r²SCAN run on oxygen-vacancy–hydrogen complex near the amorphous SiO2/amorphous InGaZnO4 interface (model no. 2), 2.3 Å into the a-InGaZnO4 from interface 1 (remark: one site in one model; the defect moves or rebonds away from this site; an unsure charge correction; a lower structure may be missing; the passivant doesn't stay bonded at the defect; a nearby site is lower; a lower state of another sort isn't counted; includes a wider rearrangement of the stack; not checked against measurements) finished: binding energy (positive if bound) relative to interstitial H 5.0 Å into the amorphous InGaZnO4 (Fermi level at the VBM of amorphous InGaZnO4) = -0.01 eV, binding energy (positive if bound) relative to interstitial H 5.0 Å into the amorphous InGaZnO4 (Fermi level at mid-gap of amorphous InGaZnO4) = -0.01 eV, binding energy (positive if bound) relative to interstitial H 5.0 Å into the amorphous InGaZnO4 (Fermi level at the CBM of amorphous InGaZnO4) = -0.01 eV